{"compound": "ordered Sn0.25Ge0.5Si0.25", "space_group": "Cm, #8", "method": "GFN1-xTB (tight binding)", "volume [Å³ per atom]": 25.5}
{"compound": "HfTiS4", "space_group": "Cmmm", "system": "Zr substituting for Hf, 1 in 4", "method": "vdW-DF-cx", "calculated gap between filled and empty levels [eV]": 0.000}
{"compound": "Cr3Ga", "space_group": "Pm-3n, #223", "method": "DFT (PBE)", "density of states within about 0.4 eV of the Fermi level [states/eV per atom]": 0.651}
{"compound": "ZrSn3Se8", "space_group": "P-3m1, #164", "system": "two-dimensional (2D) nanosheet, 1L", "method": "PET-OMat-S+D3(BJ) (machine-learned potential)", "formation energy [eV per atom]": -0.48}
{"compound": "Hg2Zn2Se2TeS(11-20)", "space_group": "R3m, #160", "system": "6.4 Å slab", "method": "DFT-LDA", "ionization energy [eV]": 5.65}
{"compound": "Ag2CuAl9", "space_group": "P4/mmm, #123", "system": "Zn on the Al site (site 2 of 4), sublattice concentration 1/36", "method": "DFT (PBEsol)", "substitution energy [eV]": -0.04}
{"compound": "SnPtS4", "space_group": "P2/m", "system": "sheet, 2 layers", "method": "optB86b-vdW", "electron affinity [eV]": 5.02}
{"compound": "ordered Sn0.5Si0.5O2(0 1 0)", "space_group": "Cmmm, #65", "system": "12.9 Å slab", "method": "HSE06@PBE", "ionization energy [eV]": 8.60}